PBEsol on r²SCAN geometries gives sulfur on a nitrogen site at an I1-type (0001) stacking fault in hexagonal AlN (P63mc, #186) (q = +1) (remark: not checked against measurements) a dopant segregation energy at the site closest to the fault plane, taken from the side of the polar fault with the lower dopant energy, negative values meaning segregation is favored of 0.028 eV and a minimum segregation energy over sites near the planar fault, for the side of the polar fault on which the defect has the lower energy, negative if bound to the fault of -0.018 eV. DLPNO-CCSD(T)/CBS//B3LYP-D4 plus ωB97M-V/SMD solvation gives the aqueous cleavage of the Ge-Cl bond of Ge(OH)3-Cl by OH⁻ (3 further explicit waters, etchant at 1 mol/L, associative path) (remark: this method missed its lab check) an effective activation Gibbs energy at 25 °C (maximum rise above the lowest preceding minimum, reactants included) of 51.6 kJ mol⁻¹ and a log10 k (Eyring, per bond, k in s⁻¹, 25 °C, 1 M etchant) of 3.8.